Calculated properties

When an isolated sheet of S1 Se2 Te1 Zr2 (-1% biaxial strain in its plane) is calculated with LDA (remark: doubtful), the density of states within about 0.2 eV of the Fermi level is 0.167 states/eV per atom. We ran MACE-MPA-0 (machine-learned potential) on Fe1 Ni1 S4 [P2/m, monoclinic] and found that its volume is 14.0 Å³ per atom.